First-principles data

According to r2SCAN, orthorhombic Ni₂Pd₂Bi₃Sb (nickel palladium bismuth antimonide) (Pmm2) has a ρ_calc of 10.93 g/cm^3, an energy relative to the most stable decomposition products of 48 meV per atom and an E_coh of 3.53 eV atom⁻¹.